Simulation summary

hexagonal La2O3 in P-3m1, interstitial O, net spin 0 μB at charge 0 and 1 μB at charge -1, in a metastable form at charge 0 by DFT-HSE06 (remark: a lower electronic state was found; one charge is never the lowest (negative U); such values missed their lab check) -> Franck–Condon shift d<sub>FC</sub> in charge state 0, from the geometry of charge state -1 2.82 eV
ordered Hf<sub>0.5</sub>Zr<sub>0.5</sub>O<sub>2</sub> in Pc, no. 7, Rh<sub>Hf</sub> center, total magnetization (μB): 0 for q = -1, 1 for q = -2 by DD-r²SCAN (remark: a lower electronic state was found; such values missed their lab check) -> Franck–Condon shift d<sub>FC</sub> in charge state -1, from the geometry of charge state -2 1.45 eV, Huang–Rhys factor S for relaxation in charge state -1 from the geometry of charge state -2 34, effective phonon energy ħΩ in charge state -1, along the -1/-2 configuration coordinate 38 meV, Franck–Condon shift d<sub>FC</sub> in charge state -2, from the geometry of charge state -1 1.54 eV, Huang–Rhys factor S for relaxation in charge state -2 from the geometry of charge state -1 43, effective phonon energy ħΩ in charge state -2, along the -1/-2 configuration coordinate 32 meV
w-AlN, (Ca<sub>Al</sub>–Va<sub>Al</sub>) defect complex, total magnetization (μB): 2 for q = +2, 1 for q = +1 by DFT-HSE06 (remark: the same atoms are lower as another defect; such values missed their lab check) -> Franck–Condon shift d<sub>FC</sub> in charge state +2, from the geometry of charge state +1 0.78 eV, Huang–Rhys factor S for relaxation in charge state +2 from the geometry of charge state +1 13, effective phonon energy ħΩ in charge state +2, along the +2/+1 configuration coordinate 51 meV, Franck–Condon shift d<sub>FC</sub> in charge state +1, from the geometry of charge state +2 0.69 eV, Huang–Rhys factor S for relaxation in charge state +1 from the geometry of charge state +2 12, effective phonon energy ħΩ in charge state +1, along the +2/+1 configuration coordinate 50 meV
diamond cubic Si in Fd-3m, no. 227, (C<sub>Si</sub>–Cr<sub>i</sub>) defect complex, total magnetic moment 5 μB for q = +1 and 4 μB for q = 0, metastable configuration at q = 0 by DFT-HSE06 (remark: the pair isn't bound at some charges; a lower electronic state isn't ruled out; such values missed their lab check) -> Franck–Condon shift d<sub>FC</sub> in charge state +1, from the geometry of charge state 0 0.09 eV, Huang–Rhys factor S for relaxation in charge state +1 from the geometry of charge state 0 3.8, effective phonon energy ħΩ in charge state +1, along the +1/0 configuration coordinate 25 meV, Franck–Condon shift d<sub>FC</sub> in charge state 0, from the geometry of charge state +1 0.06 eV, Huang–Rhys factor S for relaxation in charge state 0 from the geometry of charge state +1 2.8, effective phonon energy ħΩ in charge state 0, along the +1/0 configuration coordinate 22 meV
anatase TiO<sub>2</sub>, N<sub>O</sub> center, total magnetic moment 1 μB for q = +6 and 0 μB for q = +5, metastable configuration at q = +6 by DFT-r2SCAN (remark: it has rearranged away from the named sites; one charge is never the lowest (negative U); an unsure charge correction; one charge would lose its carrier to a band; such values missed their lab check) -> Franck–Condon shift d<sub>FC</sub> in charge state +6, from the geometry of charge state +5 0.35 eV, Huang–Rhys factor S for relaxation in charge state +6 from the geometry of charge state +5 5.6, effective phonon energy ħΩ in charge state +6, along the +6/+5 configuration coordinate 34 meV, Franck–Condon shift d<sub>FC</sub> in charge state +5, from the geometry of charge state +6 1.10 eV, Huang–Rhys factor S for relaxation in charge state +5 from the geometry of charge state +6 21, effective phonon energy ħΩ in charge state +5, along the +6/+5 configuration coordinate 47 meV
wurtzite GaN, (Va<sub>Ga</sub>–F<sub>i</sub>) defect complex, total magnetization (μB): 2 for q = 0, 1 for q = -1 by DFT-r2SCAN (remark: the same atoms are lower as another defect; the spin is unsure; such values missed their lab check) -> Franck–Condon shift d<sub>FC</sub> in charge state 0, from the geometry of charge state -1 0.37 eV, Huang–Rhys factor S for relaxation in charge state 0 from the geometry of charge state -1 9.0, effective phonon energy ħΩ in charge state 0, along the 0/-1 configuration coordinate 30 meV, Franck–Condon shift d<sub>FC</sub> in charge state -1, from the geometry of charge state 0 0.37 eV, Huang–Rhys factor S for relaxation in charge state -1 from the geometry of charge state 0 8.1, effective phonon energy ħΩ in charge state -1, along the 0/-1 configuration coordinate 34 meV
α-quartz SiO2 in P3221, B on Si's site next to Ge on Si's site, net spin 2 μB at charge +1 and 1 μB at charge 0, in a metastable form at charge 0 by DFT-r2SCAN (remark: one charge would lose its carrier to a band; from an extrapolated curve; such values missed their lab check) -> Franck–Condon shift d<sub>FC</sub> in charge state +1, from the geometry of charge state 0 0.55 eV, Huang–Rhys factor S for relaxation in charge state +1 from the geometry of charge state 0 16
beta-SiC, Al<sub>Si</sub> center, total magnetization (μB): 1 for q = 0, 0 for q = -1 by DFT-HSE06 (remark: from an extrapolated curve; such values missed their lab check) -> Franck–Condon shift d<sub>FC</sub> in charge state 0, from the geometry of charge state -1 0.21 eV, Huang–Rhys factor S for relaxation in charge state 0 from the geometry of charge state -1 3.3
α-Al2O3 in R-3c, Sn on Al's site, net spin 1 μB at charge 0 and 0 μB at charge -1 by HISS (remark: one charge is never the lowest (negative U); such values missed their lab check) -> Franck–Condon shift d<sub>FC</sub> in charge state 0, from the geometry of charge state -1 1.64 eV, Huang–Rhys factor S for relaxation in charge state 0 from the geometry of charge state -1 32, effective phonon energy ħΩ in charge state 0, along the 0/-1 configuration coordinate 45 meV, Franck–Condon shift d<sub>FC</sub> in charge state -1, from the geometry of charge state 0 1.72 eV, Huang–Rhys factor S for relaxation in charge state -1 from the geometry of charge state 0 35, effective phonon energy ħΩ in charge state -1, along the 0/-1 configuration coordinate 43 meV